Calculated properties

[DFT-r2SCAN] CsLaThTiO6 (space group P4/nmm): shear modulus = 44 GPa, Young's modulus = 112 GPa
[DFT-PBEsol] B1 ThC: shear modulus = 75 GPa, Young's modulus = 191 GPa
[DFT-r2SCAN] Ba6Zn2MnHfMo2O18 (space group Immm): net magnetic moment = 0.00 μB/atom
[r2SCAN+rVV10] BaTeSe (space group Cc): formation energy = -1.50 eV/atom
[DFT-r2SCAN] Nb3Cu2Tl2 intermetallic (space group P4/nmm): shear modulus = 22 GPa, Young's modulus = 60 GPa
[r2SCAN+rVV10] ZnTcO3F3 (space group P21): volume = 12.3 Å³/atom
[DFT-PBEsol] NiPt3Sn4 intermetallic (space group P-3m1), (10-11) face, spin polarization neglected: surface energy = 1.30 J/m2
[DFT-r2SCAN] Bi2NiPd4Te4 (space group P3m1), (0001) surface, no spin: surface energy = 0.17 J/m2
[DFT-r2SCAN] tantalum tin carbide Ta6Sn3C4 (space group P-6m2), (0001) face: work function = 4.94 eV
[r2SCAN+U] calcium aluminum vanadium oxide Ca8AlV3O16 (space group P-1): formation energy = -3.10 eV/atom
[DFT-PBEsol] Hf3TeSe (space group I4mm): volume = 21.9 Å³/atom
[DFT-r2SCAN] FeGe16Si6O44(PO4) (space group P1), (101) face: surface energy = 1.32 J/m2
[DFT-HSE06] Li8ZnBe7O12 (space group P1): calculated least direct gap = 6.62 eV
[DFT-r2SCAN] tungsten beryllium silicide W2Be3Si (space group Cmcm), (130) face: work function = 4.77 eV
[r2SCAN+rVV10] chalcopyrite InAlAs2 (space group I-42d): volume = 25.2 Å³/atom
[r2SCAN+rVV10] Sr4YBi2AlO12 (space group P21/c): formation energy = -2.62 eV/atom